Simulation summary

platinum zirconium nitride PtZr₆N₄ (space group Cmcm, orthorhombic); r2SCAN; spectral reflectance R(λ) at 450 nm 50 %; spectral reflectance R(λ) at 550 nm 57 %; spectral reflectance R(λ) at 633 nm 62 %; spectral reflectance R(λ) at 650 nm 62 %
Sc₅CoRu₄ intermetallic (space group P4/mmm, tetragonal); r2SCAN; spectral reflectance R(λ) at 450 nm 41 %; spectral reflectance R(λ) at 550 nm 41 %; spectral reflectance R(λ) at 633 nm 37 %; spectral reflectance R(λ) at 650 nm 37 %
Rb3Ag2MgBr9 (space group P-3m1); r2SCAN+rVV10; spectral reflectance R(λ) at 450 nm 2 %; spectral reflectance R(λ) at 550 nm 5 %; spectral reflectance R(λ) at 633 nm 9 %; spectral reflectance R(λ) at 650 nm 8 %
CsBiN (space group C2/m); r2SCAN+rVV10; spectral reflectance R(λ) at 450 nm 25 %; spectral reflectance R(λ) at 550 nm 26 %; spectral reflectance R(λ) at 633 nm 29 %; spectral reflectance R(λ) at 650 nm 30 %